Within r2SCAN+rVV10, the reaction N-H* + Hf(NMe2)4 → N-Hf(NMe2)3* + HNMe2 (Hf(NMe2)4 = tetrakis(dimethylamido)hafnium) at a full inhibitor layer of butylamine (bound by BuNH2 → C4H11N*; 1.7 per nm²) on a-Si3N4 with 4.3 NH2/nm² and 4.3 NH/nm² (1.16 nm² cell) (remark: one patch of a glass that a learned potential made; the reference layer relaxed to a lower form; the slab has a lower form) is found to have a reacting H-N distance at the transition state (shorter of two) of 1.30 Å, a longer reacting H-N distance at the transition state of 1.31 Å, a reacting Hf-N distance at the transition state (shorter of two) of 2.28 Å and a longer reacting Hf-N distance at the transition state of 2.44 Å. Within r2SCAN+rVV10, the reaction O-H* + Hf(NMe2)4 → O-Hf(NMe2)3* + HNMe2 (Hf(NMe2)4 = tetrakis(dimethylamido)hafnium) at a full inhibitor layer of bis(dimethylamino)dimethylsilane (bound by SiMe2(NMe2)2 + H* → SiC4H12N* + C2H7N; 1.8 per nm²) on amorphous Al2O3 with 7.2 OH per nm² (1.11 nm² cell) (remark: one patch of a glass that a learned potential made; the slab has a lower form) is found to have a r‡(H–N) for the reacting atoms of 1.43 Å, a r‡(Hf–O) for the reacting atoms of 2.32 Å, a r‡(O–H) for the reacting atoms of 1.10 Å and a r‡(Hf–N) for the reacting atoms of 2.21 Å. The reaction O-H* + Ti(NMe2)4 → O-Ti(NMe2)3* + HNMe2 (Ti(NMe2)4 = tetrakis(dimethylamido)titanium) at a full inhibitor layer of aniline (bound by aniline + OH* → C6H6N* + H2O; 2.7 per nm²) on amorphous TiO2 surface with an OH density of 4.1 nm⁻² (1.46 nm² cell) was studied in r2SCAN+rVV10 (remark: one patch of a glass that a learned potential made), where its r‡(H–N) for the reacting atoms equals 1.45 Å, its r‡(Ti–O) for the reacting atoms equals 2.48 Å, its r‡(O–H) for the reacting atoms equals 1.09 Å and its r‡(Ti–N) for the reacting atoms equals 2.06 Å. The reaction O-H* + HfCp(NMe2)3 → O-Hf(C5H5)(NMe2)2* + HNMe2 (HfCp(NMe2)3 = (cyclopentadienyl)tris(dimethylamido)hafnium) at a full inhibitor layer of butyl(dimethylamino)dimethylsilane (bound by SiMe2(nBu)(NMe2) + H* → SiC6H15* + C2H7N; 2.1 per nm²) on amorphous SiO2 surface with an OH density of 4.1 nm⁻² (1.45 nm² cell) was studied in r2SCAN+rVV10 (remark: an unconfirmed saddle; one patch of a glass that a learned potential made; the slab has a lower form), where its r‡(H–N) for the reacting atoms equals 1.26 Å, its r‡(Hf–O) for the reacting atoms equals 3.64 Å, its r‡(O–H) for the reacting atoms equals 1.26 Å and its r‡(Hf–N) for the reacting atoms equals 2.16 Å. Within r2SCAN+rVV10, the reaction [C4H9N]H* + Hf(NMe2)4 → [C4H9N]Hf(NMe2)3* + HNMe2 (Hf(NMe2)4 = tetrakis(dimethylamido)hafnium) at a full inhibitor layer of butylamine (bound by BuNH2 → C4H10N* + ½ H2; 2.5 per nm²) on clean ruthenium (0001) surface (1.57 nm² cell) (remark: an unconfirmed saddle) is found to have a reacting H-N distance at the transition state (shorter of two) of 1.30 Å, a longer reacting H-N distance at the transition state of 1.31 Å, a reacting Hf-N distance at the transition state (shorter of two) of 2.27 Å and a longer reacting Hf-N distance at the transition state of 2.30 Å. The reaction [C6H5N]H* + HfCp(NMe2)3 → [C6H5N]Hf(C5H5)(NMe2)2* + HNMe2 (HfCp(NMe2)3 = (cyclopentadienyl)tris(dimethylamido)hafnium) at a full inhibitor layer of aniline (bound by aniline + OH* → C6H6N* + H2O; 4.2 per nm²), less one molecule per cell, on amorphous HfO2 surface with an OH density of 6.7 nm⁻² (1.19 nm² cell) was studied in r2SCAN+rVV10 (remark: an unconfirmed saddle; one patch of a glass that a learned potential made), where its reacting H-N distance at the transition state (shorter of two) equals 1.04 Å, its longer reacting H-N distance at the transition state equals 1.91 Å, its reacting Hf-N distance at the transition state (shorter of two) equals 2.32 Å and its longer reacting Hf-N distance at the transition state equals 3.15 Å.